Mg$_{2}$Be$_{3}$S$_{2}$Se$_{3}$ in No. 160 was studied in rVV10, where its electron band mass equals 0.39 mₑ. Sn$_{4}$S$_{6}$SeTe in No. 160 was studied in r2SCAN meta-GGA, where its electron band mass equals 0.39 mₑ. NaAuS$_{3}$ in No. 15 was studied in r2SCAN meta-GGA, where its electron band mass equals 0.54 mₑ. Within r2SCAN+D3(BJ)-ATM, Li2InGaTe4 in I-4 (remark: doubtful) is found to have an electron band mass of 0.27 mₑ. Within HSE06 hybrid DFT, Gd$_{3}$CuAg$_{2}$O$_{6}$ in No. 12 is found to have an electron band mass of 0.60 mₑ. Within mBEEF, CsNaLi$_{2}$Se$_{2}$ in No. 99 is found to have an electron band mass of 0.37 mₑ. Na$_{2}$ZnSnSe$_{4}$ in No. 121 was studied in AM05+U, where its electron band mass equals 0.19 mₑ. Within DFT-LDA, Cs$_{2}$NaInBr$_{5}$Cl in No. 107 is found to have an electron band mass of 0.29 mₑ. Within r2SCAN+rVV10, SrGe$_{2}$Br$_{5}$Cl in No. 8 is found to have an electron band mass of 0.67 mₑ. Within PBEsol+U, CuGaSeS in No. 9 is found to have an electron band mass of 0.11 mₑ. Al$_{5}$NP$_{4}$ in No. 160 was studied in r2SCAN meta-GGA, where its electron band mass equals 0.26 mₑ. K$_{2}$Y$_{2}$SeS$_{3}$ in No. 8 was studied in DFT (PBEsol) (remark: doubtful: it relaxed to a cell whose proportions differ from the given one's by over 8%), where its electron band mass equals 0.64 mₑ. Y2SSe2 in Immm was studied in DFT (PBEsol), where its electron band mass equals 0.39 mₑ. CaAl$_{2}$O$_{4}$ in No. 63 was studied in r2SCAN meta-GGA, where its electron band mass equals 0.40 mₑ. Within WC, SrMg$_{2}$PAs in No. 156 is found to have an electron band mass of 0.37 mₑ. Within r2SCAN meta-GGA, RbY$_{2}$TlSe$_{4}$ in No. 187 is found to have an electron band mass of 0.72 mₑ. Within TASK, B5N4As in I-4 (remark: doubtful) is found to have an electron band mass of 0.34 mₑ. InPO$_{4}$ in No. 141 was studied in HLE16, where its electron band mass equals 0.42 mₑ. Within r2SCAN meta-GGA, SiGe5N8 in Cc is found to have an electron band mass of 0.30 mₑ. KInO2 in P63/mmc was studied in HLE16, where its electron band mass equals 0.46 mₑ. Within r2SCAN meta-GGA, Ta2RuNiSn2 in I-42d is found to have an electron band mass of 0.65 mₑ. Fr$_{2}$NaTl$_{3}$Cl$_{6}$ in No. 38 was studied in r2SCAN meta-GGA, where its electron band mass equals 0.57 mₑ. CsIF$_{2}$ in No. 194 was studied in r2SCAN meta-GGA, where its electron band mass equals 0.92 mₑ. CsRb$_{4}$AgO$_{2}$Te in No. 123 was studied in r2SCAN meta-GGA, where its electron band mass equals 0.64 mₑ.